First-principles data

Calculations on interstitial O near the Al2O3/Al0.25Ga0.75N(0001) interface (0.5 Å into the Al0.25Ga0.75N from interface 1, the Ga face, (0001), of Al0.25Ga0.75N against Al2O3, bonded to 1 Al + 3 Ga at charge +2, bonded to 1 Al + 2 Ga at charge -2) with TASK (remark: one site in one model; includes a wider rearrangement of the stack; the defect moves or rebonds away from this site; its depth differs with its charge; the same calculation in HSE06 missed its lab check) yield a Fermi level position above the Al0.25Ga0.75N VBM where the stable charge state changes between 0 and -2 of 2.42 eV.